Simulation summary

According to r²SCAN+SOC, the (1 1 0) facet of Ti₅Ru₄Ga (P4/mmm) (8.7 Å thick film) has a N(E) within ~0.2 eV of E_F of 0.691 states/eV per atom.
At the HSE06 level, Cu₄Al (P2₁/m) shows a N(E) within ~0.2 eV of E_F of 0.235 states/eV per atom.
According to vdW-DF-C09, the (1 0 0) facet of CaNiRuGe₂ (I4̄m2) (8.0 Å thick film) has a N(E) within ~0.2 eV of E_F of 0.518 states/eV per atom.
At the LDA level, the (1 0 0) facet of Sr₂SnSb₂ (P4/mbm) (4.1 Å thick film) shows a N(E) within ~0.2 eV of E_F of 1.282 states/eV per atom.
At the r²SCAN+rVV10 level, Rh₂Zn (I4/mmm) shows a N(E) within ~0.2 eV of E_F of 1.184 states/eV per atom and a mean Fermi velocity ⟨v_F⟩ of 3.020 10⁵ m/s.
At the HSE06 level, NbCr₂Se₆ (C2/m) shows a N(E) within ~0.2 eV of E_F of 0.228 states/eV per atom, a DOS spin polarization near E_F of 22.30 % and a largest single-site spin moment (m_max) of 3.034 Bohr magnetons.
At the HSE06 level, a (100) slab of TiPd₂Sn (approximately 8 Å in thickness, {110}-oriented with respect to the parent tetragonal axes) shows a N(E) within ~0.2 eV of E_F of 0.720 states/eV per atom.
According to r²SCAN, the (101̄1) facet of Rh₃Sn₄ (R3̄m) (7.0 Å thick film) has a N(E) within ~0.2 eV of E_F of 0.557 states/eV per atom.
At the HSE06 level, the (1 0 0) facet of CaMg₂Zn₉ (C2/m) (8.5 Å thick film) shows a N(E) within ~0.2 eV of E_F of 0.304 states/eV per atom.
According to PBEsol, a (001) slab of HfGe (roughly 10 angstroms thick) has a N(E) within ~0.2 eV of E_F of 0.338 states/eV per atom.
According to PBEsol, the (001) surface of ScPdGa (Pnma) (15.0 Å film) has a N(E) within ~0.2 eV of E_F of 0.730 states/eV per atom.
At the vdW-DF3-opt2 level, a (101) slab of Hf₃Si₂ (roughly 8 angstroms thick) shows a N(E) within ~0.2 eV of E_F of 0.812 states/eV per atom.